First-principles data

| Formula | Symmetry | Functional | DMC atomization energy per atom [eV per atom] |
|---|---|---|---|
| BrSi | P3̄m1 | diffusion Monte Carlo on cohesion (with LDA's fixed nodes) | 3.58 |
| O₃RbSb | R3̄ | diffusion Monte Carlo on cohesion (with LDA's fixed nodes) | 4.22 |
| Na3MoN3 | Cmc21 | diffusion Monte Carlo on cohesion (with LDA's fixed nodes) | 3.77 |
| Al₂C₃MgSi | Pnma | diffusion Monte Carlo on cohesion (with LDA's fixed nodes) | 5.31 |
| PO2F | P212121 | diffusion Monte Carlo on cohesion (with LDA's fixed nodes) | 4.83 |
| C₃Sc₄ | I4̄3d | diffusion Monte Carlo on cohesion (with LDA's fixed nodes) | 6.03 |
| BNO₄ | P2₁/c | diffusion Monte Carlo on cohesion (with LDA's fixed nodes) | 4.62 |
| Ba2SbI | R-3m | diffusion Monte Carlo on cohesion (with LDA's fixed nodes) | 3.65 |
| BaMg₂P₂ | P3̄m1 | diffusion Monte Carlo on cohesion (with LDA's fixed nodes) | 3.45 |
| AlBO₃ | C2/c | diffusion Monte Carlo on cohesion (with LDA's fixed nodes) | 6.56 |
| AsBO₄ | Cc | diffusion Monte Carlo on cohesion (with LDA's fixed nodes) | 5.24 |
| NaLi2B3C3 | Pnma | diffusion Monte Carlo on cohesion (with LDA's fixed nodes) | 5.32 |